Calculated properties

Within GGA-PBEsol, CsCl-type RhMg is found to have a modulus of elasticity in shear of 65 GPa and a Young's modulus of 168 GPa.
cubic Laves phase Ir2Np was studied in r²SCAN, where its modulus of elasticity in shear equals 91 GPa and its Young's modulus equals 239 GPa.
Within r²SCAN, Bi4Cu3La3 (space group I-43d, cubic) is found to have a modulus of elasticity in shear of 44 GPa and a Young's modulus of 109 GPa.
Mo2ScKO8 (space group P-3m1, trigonal) was studied in r²SCAN+rVV10, where its modulus of elasticity in shear equals 20 GPa and its Young's modulus equals 52 GPa.
Ag2Pt (space group P-3m1, trigonal) was studied in r²SCAN, where its modulus of elasticity in shear equals 49 GPa and its Young's modulus equals 134 GPa.
Within r²SCAN+rVV10, TiAl4O8 (space group C2/m, monoclinic) is found to have a modulus of elasticity in shear of 104 GPa and a Young's modulus of 264 GPa.
AuSi (space group Cmcm) was studied in r²SCAN+rVV10, where its modulus of elasticity in shear equals 30 GPa and its Young's modulus equals 77 GPa.
Co5TiSc2B2 (space group P4/mbm, tetragonal) was studied in r²SCAN+rVV10, where its modulus of elasticity in shear equals 127 GPa and its Young's modulus equals 309 GPa.
Within r²SCAN+rVV10, HgCu2GeTe3S (space group Cm, monoclinic) is found to have a modulus of elasticity in shear of 23 GPa and a Young's modulus of 61 GPa.
Within r²SCAN, ordered ZrGe1.5Si0.5 (space group Pmma, orthorhombic) is found to have a modulus of elasticity in shear of 84 GPa and a Young's modulus of 205 GPa.
Within r²SCAN+rVV10, GaPrTe2 (space group P2_1/m, monoclinic) is found to have a modulus of elasticity in shear of 35 GPa and a Young's modulus of 86 GPa.
Within GGA-PBEsol, Zn2PtTi (space group Fm-3m, cubic) is found to have a modulus of elasticity in shear of 48 GPa and a Young's modulus of 132 GPa.
Within r²SCAN+rVV10, AgMg2GaSe4 (space group I-42m) is found to have a modulus of elasticity in shear of 17 GPa and a Young's modulus of 46 GPa.
ZrHf2N4 (space group Pnma, orthorhombic) was studied in r²SCAN, where its modulus of elasticity in shear equals 106 GPa and its Young's modulus equals 274 GPa.
Within r²SCAN+rVV10, AgIn2Se4 (space group I-4) is found to have a modulus of elasticity in shear of 8 GPa and a Young's modulus of 22 GPa.
Al2Ge2O7 (space group C2/c) was studied in r²SCAN+rVV10, where its modulus of elasticity in shear equals 67 GPa and its Young's modulus equals 170 GPa.